Computed values

- gaseous TiF4(SMe2)⁻, doublet, anion of: (dimethyl sulfide)tetrafluorotitanium: ωB97X-D3(BJ) maximum bond angle θ(F-Ti-S) 172 degrees
- gaseous TiF4(SMe2), name: (dimethyl sulfide)tetrafluorotitanium: ωB97X-D3(BJ) maximum bond angle θ(F-Ti-S) 178 degrees